Q: What does r²SCAN give for Dy4Bi3Te (I4/mmm)?
A: The resistivity at 300 K is 25.2 μΩ cm.

Q: What does r2SCAN+rVV10 give for the (011) face of Nb8Ru (No. 69)?
A: The surface energy is 2.91 J/m².

Task: estimate the r2SCAN+rVV10 result for the (100) surface of Y4O4S3 (Amm2).
Answer: surface energy 1.26 J/m²

Task: estimate the isotropic Eliashberg theory in r2SCAN result for ScAu2In (Fm-3m).
Answer: superconducting temperature by isotropic Eliashberg theory 1.4 K
When ScAu2In (CsCl type, Pm-3m) is measured, the superconducting temperature is 3.02 K.

Q: What does r2SCAN+rVV10 give for GaSCl (Pca21)?
A: The bulk modulus is 20 GPa.

Task: estimate the AMSET without the carriers' screening of phonons (r2SCAN's bands fitted to HSE06's, with spin-orbit coupling) result for tungsten sulfoselenide (WSeS) (No. 164).
Answer: Seebeck coefficient with 10¹⁹ electrons per cm³ at 900 K by AMSET -554 μV/K, rate at which polar phonons scatter electrons in the pure crystal at 900 K 4.6 per ps and share of polar phonons in the pure crystal's scattering of electrons at 900 K 35 %

Q: What does r²SCAN give for Ti3GeC (No. 63)?
A: The resistivity at 300 K of a square wire 8 nm wide in r2SCAN, with any correction for spin-orbit coupling is 23.0 μΩ cm, the Drude lifetime of the electrons at 300 K in r2SCAN, with any correction for spin-orbit coupling is 11.5 fs, the phonon-limited resistivity at 77 K by Ziman's formula in r2SCAN, with any correction for spin-orbit coupling is 2.68 μΩ cm, the plasma energy in r2SCAN is 3.80 eV, the rise of the phonon-limited resistivity with temperature at 300 K in r2SCAN, with any correction for spin-orbit coupling is 0.413 % per K and the ratio of the highest to the lowest resistivity by direction in r2SCAN, with any correction for spin-orbit coupling is 3.34.

Q: What does r²SCAN give for NaCa3Si2N5 (No. 15)?
A: The formation energy is -1.26 eV per atom.

Task: estimate the r2SCAN with the coupling to phonons result for TiGaGe (No. 63).
Answer: Sommerfeld coefficient γ in r2SCAN 4.97 mJ/(mol K²)

Task: estimate the an optimally tuned hybrid with spin-orbit coupling result for struvite-type TlMgAsO4·6H2O.
Answer: calculated band gap 7.20 eV

Q: What does r²SCAN give for CeV2O5 (No. 63)?
A: The largest atomic moment is 1.18 μB, the magnetisation is 0.00 T and the lead of parallel spins over the best other order is -13 meV per magnetic atom.

Task: estimate the r²SCAN result for Y2Rh3Ga9 (No. 63).
Answer: bulk modulus 128 GPa

Task: estimate the Boltzmann equation in r2SCAN+U result for NiV4(PO4)6 (P-1) (temperature: 300).
Answer: mean width of the phonons, as a share of their frequency, at 300 K by the Boltzmann equation in r2SCAN+U 2.01 % and share of the lattice thermal conductivity that is tunnelling between modes at 300 K by the Boltzmann equation in r2SCAN+U 15.51 %

Q: What does r²SCAN give for L12 ScPt3?
A: The shear modulus is 97 GPa and the Young's modulus is 254 GPa.

Q: What does r²SCAN give for ZrRhP (No. 62)?
A: The calculated band gap is 0.00 eV.

Q: What does r²SCAN give for Pr3GaGe3 (Imm2)?
A: The volume is 24.5 Å³ per atom.